First-principles data

At the r2SCAN+rVV10 level, amorphous HfO2-ZrO2-TiO2 (40 mol% ZrO2 and 13 mol% TiO2, balance HfO2) (remark: a learned potential made the glass) shows a Born effective charge averaged over Hf atoms of 5.18 e, a Born effective charge averaged over O atoms of -2.58 e, a Born effective charge averaged over Ti atoms of 4.89 e and a Born effective charge averaged over Zr atoms of 5.20 e.

According to r2SCAN+rVV10, amorphous Si0.57Al0.24Zr0.1B0.09O1.43N0.27 (remark: a learned potential made the glass) has a Born effective charge averaged over Al atoms of 2.74 e, a Born effective charge averaged over B atoms of 1.96 e, a Born effective charge averaged over N atoms of -2.11 e, a Born effective charge averaged over O atoms of -1.79 e, a Born effective charge averaged over Si atoms of 3.28 e and a Born effective charge averaged over Zr atoms of 4.17 e.

At the r2SCAN+rVV10 level, amorphous B2O3-SiO2-CaO (molar ratio 52.7:35.1:12.2) (remark: a learned potential made the glass) shows a Born effective charge averaged over B atoms of 2.23 e, a Born effective charge averaged over Ca atoms of 2.39 e, a Born effective charge averaged over O atoms of -1.58 e and a Born effective charge averaged over Si atoms of 3.27 e.

At the r2SCAN+rVV10 level, amorphous Ta92Zr8 oxide (remark: a learned potential made the glass) shows a Born effective charge averaged over O atoms of -2.53 e, a Born effective charge averaged over Ta atoms of 6.28 e and a Born effective charge averaged over Zr atoms of 5.51 e.

At the r2SCAN+rVV10 level, amorphous Hf58Sc23Al19 oxide (remark: a learned potential made the glass) shows a Born effective charge averaged over Al atoms of 2.98 e, a Born effective charge averaged over Hf atoms of 4.87 e, a Born effective charge averaged over O atoms of -2.38 e and a Born effective charge averaged over Sc atoms of 3.75 e.

At the r2SCAN+rVV10 level, amorphous (PbO)0.274(Bi2O3)0.039(SiO2)0.687 (remark: a learned potential made the glass) shows a Born effective charge averaged over Bi atoms of 3.54 e, a Born effective charge averaged over O atoms of -1.88 e, a Born effective charge averaged over Pb atoms of 2.71 e and a Born effective charge averaged over Si atoms of 3.34 e.

According to r2SCAN+rVV10, amorphous HfO2-TiO2-La2O3 (molar ratio 63.3:25.6:11.1) (remark: a learned potential made the glass) has a Born effective charge averaged over Hf atoms of 5.05 e, a Born effective charge averaged over La atoms of 4.34 e, a Born effective charge averaged over O atoms of -2.53 e and a Born effective charge averaged over Ti atoms of 4.70 e.

At the r2SCAN+rVV10 level, amorphous Hf58Al42 oxynitride with 35% N (remark: a learned potential made the glass) shows a Born effective charge averaged over Al atoms of 2.89 e, a Born effective charge averaged over Hf atoms of 4.66 e, a Born effective charge averaged over N atoms of -2.89 e and a Born effective charge averaged over O atoms of -2.39 e.